Computed values

With r2SCAN+rVV10, we obtain for Na3YBr6 (space group P-31c) a calculated density of 3.49 g/cc, an E_hull (compound itself excluded from the hull) of 7 meV/atom and a cohesive energy of 3.59 eV/atom.
Calculations on the (110) surface of half-Heusler MgPdSb (space group F-43m) with r2SCAN+rVV10 yield a surface energy γ of 1.13 J/m².
Calculations on triclinic NaMgSbO4 (space group P1, No. 1) with r2SCAN yield a volume per atom of 13.2 Å3/atom.
Calculations on Ca on H on Si(110) with our DFT code (LDA) yield an electron injection barrier of 0.624 eV, a log₁₀ D(E_midgap) of 14.63 per eV and cm² and a work per unit area to separate the interface into two free surfaces of 2.35 J/m².
With r2SCAN, we obtain for LiI·H2O (space group Cmcm) a calculated density of 3.25 g/cc, an E_hull (compound itself excluded from the hull) of 1 meV/atom and a cohesive energy of 3.29 eV/atom. As measured, LiI(H2O) (phase not stated) has a density of 3.13 g/cm³.
Calculations on Ge:Al ([Al] = 10^20.2 cm⁻³) grown at 750 °C with VASP (PBEsol with hybrid band edges) yield a log10 of the p-type carrier density in 1/cm³ of 20.20, an EA − EV of 0.00694 eV and a chemical-potential supersaturation of -0.0561 eV.
With r2SCAN+rVV10, we obtain for the (103) surface of tetragonal CaBe2N2 (space group I4/mcm, No. 140) a surface energy γ of 1.45 J/m².
Calculations on tetragonal Ti5(CN2)N5 (space group P4/mmm, No. 123) with r2SCAN yield a calculated density of 4.38 g/cc, an E_hull (compound itself excluded from the hull) of 58 meV/atom, a cohesive energy of 6.40 eV/atom and an electronic density of states at the Fermi level N(EF) of 0.23 per eV per atom.
With HSE06 with charged-cell correction, we obtain for 4H-SiC, doped with 10^18.4 cm⁻³ Al, grown at 2050 °C with anion share 1 and 10^−1 bar of hydrogen, annealed at 2050 °C (remark: hydrogen from H2 or its compound with the anion, whichever gives it the lower chemical potential) an EA − EV of 0.213 eV.
Calculations on orthorhombic YScAu (space group Pnma, No. 62) with r2SCAN yield a calculated density of 7.70 g/cc, an E_hull (compound itself excluded from the hull) of -22 meV/atom, a cohesive energy of 4.59 eV/atom and an electronic density of states at the Fermi level N(EF) of 0.61 per eV per atom.
With r2SCAN+rVV10, we obtain for hexagonal KAgThCl6 (space group P-6, No. 174) a formation energy per atom of -2.10 eV/atom.
With r2SCAN, we obtain for the (103) surface of tetragonal LaIr2Al2 (space group P4/nmm, No. 129) a surface energy γ of 1.55 J/m².
Calculations on 400 °C-annealed CdTe with a ZnTe content of 50% and phosphorus doping of 10^18 cm⁻³ (growth conditions: 650 °C, anion share 0.8, 10^−1 bar hydrogen) with VASP (PBEsol) (remark: an upper limit) yield a log₁₀ of the concentration of compensating charges in cm⁻³ of 12.
With PBEsol against the same structure, we obtain for hexagonal LaNiIn (space group P-62m, No. 189) (compare: structure) a PBEsol total energy minus that of the lower structure in the attempt's report of 25 meV/atom.
With VASP (PBEsol), we obtain for +0.48%-strained Si with B concentration 7×10¹³ cm⁻³ (remark: the next with an even envelope) a splitting ΔE to the next level of 25.6 meV.
Calculations on Rh(111) at 250 °C and 100 Pa with VASP (RPBE) (remark: counted from water less hydrogen) yield a ΔE_O of 0.75 eV.